Formula & Symmetry & System & Method & Volume [Å³ per atom] \\
\hline
ZrGe2SiO8 & P3m1, trigonal & - & GGA-PBEsol & 22.1 \\
NbMoS4 & P-6m2, hexagonal & +4.5% biaxial strain in the (0001) plane & GFN1-xTB (tight binding) & 18.4 \\